According to hybrid DFT (HSE06), Sc7Cl12 (R3) has a theoretical band gap of 1.36 eV. According to DFT (r2SCAN), In6 O12 Sb1 (R-3) has a theoretical band gap of 0.00 eV. According to hybrid DFT (HSE06), CsTlSc2S4 (P-6m2) has a theoretical band gap of 2.10 eV. According to GW (G₀W₀@r2SCAN), Ba2 F1 O3 Y1 (P4/nmm) has a theoretical band gap of 5.63 eV. According to hybrid DFT (HSE06), cesium potassium mercury fluoride (Cs$_{3}$K$_{2}$HgF$_{9}$) (P-3m1) has a theoretical band gap of 1.11 eV. According to hybrid DFT (HSE06), ordered YSe$_{0.75}$S$_{0.25}$ (Cmmm) has a theoretical band gap of 0.00 eV. At the hybrid DFT (HSE06) level, Cr1 Cs1 P2 Se7 (C2) shows a theoretical band gap of 2.42 eV. According to hybrid DFT (HSE06), C6 F1 N2 O1 S4 (Cmc2$_{1}$) has a theoretical band gap of 0.05 eV.